Computed values

GGA-PBEsol run on Cu2Al3 (P-3m1, trigonal) (remark: doubtful: it includes the strain energy of another functional's geometry) finished: formation energy from the elements = -0.17 eV per atom
PET-MAD-S 1.6 (machine-learned potential) run on ordered Hf0.5Zr0.5 (R-3m, rhombohedral) finished: V/N = 23.0 A^3/atom
r2SCAN meta-GGA run on NaLaHf2O6 (I-42m) finished: hole eff. mass (directional harmonic avg.) = 1.197 m0
GGA-PBE run on PtCuSn2 (Pnnm, orthorhombic) finished: calculated band-gap energy = 0.00 eV